Simulation summary

I4InK2Na (P2/m), -0.75% uniaxial strain along [010] by r2SCAN+rVV10 => mean atomic volume 40 A^3/atom
BeHg4Se5 (I-4), +2% biaxial strain in the (001) plane by DFT-r2SCAN => mean atomic volume 27 A^3/atom